Simulation summary

When Sr2OTe in P4/nmm, no. 129 is calculated with r2SCAN+rVV10, the conduction-band effective mass parallel to the ab plane is 0.27 m₀ and the c-axis electron effective mass is 1.1 m₀.
When Mg8InSn4 in Pm-3m, no. 221 is calculated with r2SCAN, the reflectance at 450 nm is 65 %, the reflectance at 550 nm is 55 %, the reflectance at 633 nm is 57 % and the reflectance at 650 nm is 56 %.